{"compound": "an extra Co atom in amorphous As2Se3", "system": "mean over cells' lowest sites", "method": "PBEsol on r2SCAN geometries", "remark": "not checked against measurements; a learned potential made the glass; the guest binds to a flaw of the glass in some cells; this method may prefer other sites; charge or spin leaves the guest in some cells; inside a band", "transition level (3+/1+) above Ev [eV]": -0.07}
{"compound": "β-Si3N4", "system": "(C_{Si}–C_{Si}) defect complex, overall spin moment 1 μB when the defect charge is -1, 0 μB when it is -2, metastable arrangement when it is -2", "method": "HSE06", "remark": "one charge is never the lowest (negative U)", "double acceptor level (1-/2-) above Ev [eV]": 4.56, "double acceptor level (1-/2-) below Ec [eV]": 1.21}